fluorite-type SrCl2, 0.5 GPa by PET-OMAD-S (machine-learned potential) -> aggregate compressional wave velocity VP 4.241 km s⁻¹, transverse sound velocity vt of the polycrystalline aggregate 2.156 km s⁻¹, ΘD (elastic) 239.5 K [measured: SrCl2 (fluorite, Fm-3m) at ambient pressure: longitudinal speed of sound = 4.122 km/s, transverse speed of sound = 2.178 km/s (300 K, Hill average from single-crystal constants, resonance), Debye temperature = 235.7 K (single crystal, 300 K, from elastic constants, isotropic Hill average from single-crystal elastic constants, ultrasonic pulse)]